Computed values

## wurtzite-type GaN with strontium substituted on 4.17% and germanium on 4.17% of the cation sites, stress-free, one quasi-random Ga44Sr2Ge2N48 cell, single domain
LDA results
remark: not checked against measurements
C11: 335 GPa
C12: 133 GPa
C13: 104 GPa
C33: 370 GPa
C44: 87 GPa

## polar Pca2₁ phase of Hf0.5Zr0.5O2 with 6.25 cat.% Na and compensating vacancies on 4.69% of O sites, stress-free, one quasi-random Hf15Zr15Na2O61 cell, single domain, axis 1 the long one and 3 along the polarization as counted from fluorite
HSE06 results
remark: not checked against measurements
C11: 277 GPa
C22: 368 GPa
C33: 383 GPa
C23: 127 GPa
C13: 96 GPa
C12: 132 GPa

## HfO2:(Sc,H) in the polar Pca2₁ phase, 6.25% cation-site Sc and 3.12% anion-site H, stress-free, one quasi-random Hf30Sc2O62H2 cell, single domain, axis 1 the long one and 3 along the polarization as counted from fluorite
r²SCAN results
remark: not checked against measurements
C11: 380 GPa
C22: 403 GPa
C33: 403 GPa
C23: 130 GPa
C13: 109 GPa
C12: 143 GPa

## polar orthorhombic (Pca21) ZrO2 with Al on 3.12% of the cation sites and V on 3.12% of the cation sites, stress-free, one quasi-random Zr30AlVO64 cell, single domain, axis 1 the long one and 3 along the polarization as counted from fluorite
LDA results
remark: not checked against measurements
C11: 352 GPa
C22: 373 GPa
C33: 372 GPa
C23: 128 GPa
C13: 115 GPa
C12: 141 GPa